Calculated properties

Calculations on the Wulff shape of monoclinic (P21/c) HfO2 (with water at a chemical potential of -1.0 eV from a free molecule's energy at 0 K, built from the faces (-101), (-111), (001), (010), (011), (100), (101), (110), (111)) with r2SCAN+rVV10 (remark: not checked against measurements) yield an area share of the (011) faces of 13 %, an area share of the (110) faces of 23 % and an area share of the (101) faces of 1 %.